Simulation summary

[r2SCAN] Mg4GaSn3 [Pmm2, no. 25] (remark: elastically unstable): 44 component of the elastic stiffness tensor in Voigt notation = -5.3 GPa, 55 component of the elastic stiffness tensor in Voigt notation = -8.9 GPa, 66 component of the elastic stiffness tensor in Voigt notation = 15.8 GPa
[r2SCAN] Li2La2Si3 [Cmcm]: 11 component of the elastic stiffness tensor in Voigt notation = 128 GPa, 12 component of the elastic stiffness tensor in Voigt notation = 34.8 GPa, 13 component of the elastic stiffness tensor in Voigt notation = 44.7 GPa, 22 component of the elastic stiffness tensor in Voigt notation = 145 GPa, 23 component of the elastic stiffness tensor in Voigt notation = 24.9 GPa, 33 component of the elastic stiffness tensor in Voigt notation = 112 GPa
[r2SCAN] ThReB4 [Cmmm, no. 65]: 44 component of the elastic stiffness tensor in Voigt notation = 218 GPa, 55 component of the elastic stiffness tensor in Voigt notation = 181 GPa, 66 component of the elastic stiffness tensor in Voigt notation = 217 GPa
[r2SCAN] strontium pyroarsenate (Sr2As2O7) [C2/m, no. 12]: 11 component of the elastic stiffness tensor in Voigt notation = 145 GPa, 12 component of the elastic stiffness tensor in Voigt notation = 44.6 GPa, 13 component of the elastic stiffness tensor in Voigt notation = 54.9 GPa, 22 component of the elastic stiffness tensor in Voigt notation = 103 GPa, 23 component of the elastic stiffness tensor in Voigt notation = 67.5 GPa, 33 component of the elastic stiffness tensor in Voigt notation = 94.1 GPa
[r2SCAN] Ba4LaPt3O12 [C2/m, no. 12]: 44 component of the elastic stiffness tensor in Voigt notation = 28.7 GPa, 55 component of the elastic stiffness tensor in Voigt notation = 42.2 GPa, 66 component of the elastic stiffness tensor in Voigt notation = 31.0 GPa, 15 component of the elastic stiffness tensor in Voigt notation = 16.5 GPa, 25 component of the elastic stiffness tensor in Voigt notation = -0.9 GPa, 35 component of the elastic stiffness tensor in Voigt notation = -6.6 GPa
[r2SCAN] KLaPdO3 [C2/m, no. 12]: 44 component of the elastic stiffness tensor in Voigt notation = 25.2 GPa, 55 component of the elastic stiffness tensor in Voigt notation = 29.0 GPa, 66 component of the elastic stiffness tensor in Voigt notation = 56.4 GPa, 15 component of the elastic stiffness tensor in Voigt notation = 13.7 GPa, 25 component of the elastic stiffness tensor in Voigt notation = 4.4 GPa, 35 component of the elastic stiffness tensor in Voigt notation = -0.2 GPa
[r2SCAN] Sr7W4O19 [C2/m, no. 12]: 11 component of the elastic stiffness tensor in Voigt notation = 191 GPa, 12 component of the elastic stiffness tensor in Voigt notation = 60.7 GPa, 13 component of the elastic stiffness tensor in Voigt notation = 66.8 GPa, 22 component of the elastic stiffness tensor in Voigt notation = 210 GPa, 23 component of the elastic stiffness tensor in Voigt notation = 74.2 GPa, 33 component of the elastic stiffness tensor in Voigt notation = 218 GPa
[r2SCAN] GdTa3O9 [C2/m]: 44 component of the elastic stiffness tensor in Voigt notation = 90.2 GPa, 55 component of the elastic stiffness tensor in Voigt notation = 121 GPa, 66 component of the elastic stiffness tensor in Voigt notation = 61.9 GPa, 15 component of the elastic stiffness tensor in Voigt notation = -1.7 GPa, 25 component of the elastic stiffness tensor in Voigt notation = 9.0 GPa, 35 component of the elastic stiffness tensor in Voigt notation = -36.6 GPa